First-principles data

r2SCAN gives Se substituting for Ru in RuO2 [Pa-3] (25% Se) a density of electronic states g(E) within roughly 0.4 eV on either side of the Fermi level of 0.572 states/eV per atom.

r2SCAN predicts that Cd_Mn (next to 6 Co and 2 Mn) in Co3Mn4 [No. 148] (1 in 16) has a density of electronic states g(E) within roughly 0.4 eV on either side of the Fermi level of 0.885 states/eV per atom, a spin polarization near E_F of 25.49 %, a net spin magnetization integrated over the cell of 63.89 Bohr magnetons and a maximum site-projected spin moment of 3.679 Bohr magnetons.

r2SCAN gives Tl_V^{0} in VTl2F6 [No. 225] (36-atom cell) (remark: doubtful: the cells may be in different spin or electronic states, so their differences needn't come from the stated change) a density of electronic states g(E) within roughly 0.4 eV on either side of the Fermi level of 0.131 states/eV per atom.

HSE06 gives In substituting for Zn in PdAu2Cu2Zn2 [C2/m] (1 in 8) a density of electronic states g(E) within roughly 0.4 eV on either side of the Fermi level of 0.244 states/eV per atom.

PBEsol gives As_Cu^{0} (12-fold site) in Cu6CaAs2 [No. 123] (36-atom cell) a density of electronic states g(E) within roughly 0.4 eV on either side of the Fermi level of 0.313 states/eV per atom.

r2SCAN gives Sr5Ag2Zn [Fmmm] a density of electronic states g(E) within roughly 0.4 eV on either side of the Fermi level of 0.752 states/eV per atom.

rev-vdW-DF2 predicts that Va_Ge^{0} in Pt7Ge [No. 225] (32-atom cell) has a density of electronic states g(E) within roughly 0.4 eV on either side of the Fermi level of 1.052 states/eV per atom.

LDA gives Pt5V4Nb [No. 123] a density of electronic states g(E) within roughly 0.4 eV on either side of the Fermi level of 0.838 states/eV per atom.

PBEsol gives Tl substituting for In in ZnIn2 [Fm-3m] (1 in 16) (remark: doubtful) a density of electronic states g(E) within roughly 0.4 eV on either side of the Fermi level of 0.320 states/eV per atom.

r2SCAN gives Co6Ti7 [No. 166] a density of electronic states g(E) within roughly 0.4 eV on either side of the Fermi level of 1.033 states/eV per atom.

MS1 predicts that O_i^{0} in Al3PtY3Ge2 [No. 189] (27-atom cell) has a density of electronic states g(E) within roughly 0.4 eV on either side of the Fermi level of 0.367 states/eV per atom.

HSE06 predicts that Va_N^{0} in MnHf3N [No. 63] (30-atom cell) has a density of electronic states g(E) within roughly 0.4 eV on either side of the Fermi level of 0.513 states/eV per atom.

LDA predicts that Cd_In (next to 2 As and 2 N) in Al2In2NAs3 [No. 38] (25% Cd) has a density of electronic states g(E) within roughly 0.4 eV on either side of the Fermi level of 0.260 states/eV per atom.

rev-vdW-DF2 gives MoSi7C8 [No. 119] a density of electronic states g(E) within roughly 0.4 eV on either side of the Fermi level of 0.227 states/eV per atom, a spin polarization near E_F of -3.27 % and a maximum site-projected spin moment of 1.114 Bohr magnetons.

PBEsol gives Pb substituting for Ir in L10 VIr [P4/mmm] (1 in 16) a density of electronic states g(E) within roughly 0.4 eV on either side of the Fermi level of 0.944 states/eV per atom.

HSE06 predicts that Cd_In in In2Pt [No. 225] (1 in 16) has a density of electronic states g(E) within roughly 0.4 eV on either side of the Fermi level of 0.356 states/eV per atom.